{"compound": "Cu₂GeO₃", "space_group": "Imm2, orthorhombic", "method": "HSE06", "remark": "doubtful: it relaxed to a cell whose proportions differ from the given one's by over 8%", "calculated VBM–CBM gap [eV]": 1.22}
{"compound": "BrCsGeO₆", "space_group": "P312, trigonal", "system": "with the lattice vectors of CsGeO₆I", "method": "MACE-MPA-0 (machine-learned potential)", "bulk modulus B_0 [GPa]": 32}
{"compound": "PdSiZr", "space_group": "P-62m, hexagonal", "method": "SG4", "calculated VBM–CBM gap [eV]": 0.00}
{"compound": "GaMg₂N₄Sb", "space_group": "Pmc2₁, orthorhombic", "method": "HSE06", "relative energy E_rel (reference: Pmn21 ordering) [meV/atom]": 60.38}
{"compound": "S₅Se₃Ti₂V₂", "space_group": "Pm, monoclinic", "method": "r2SCAN+D3(BJ)", "remark": "doubtful: it includes the strain energy of another functional's geometry", "formation energy from the elements [eV/atom]": -1.21}
{"compound": "MnNa₂Se₄Sn", "space_group": "I-4, tetragonal", "system": "+2.4% uniaxial deformation along [001]", "method": "r2SCAN", "net magnetic moment μ [Bohr magnetons per atom]": 0.00}
{"compound": "HfTa2Pt2S10", "space_group": "C2/m", "method": "LDA", "N(E) within ~0.4 eV of E_F [states/eV per atom]": 0.267}
{"compound": "In₂Rh", "space_group": "Fm-3m, cubic", "method": "HSE06", "cell volume per atom [Å³ per atom]": 21.0}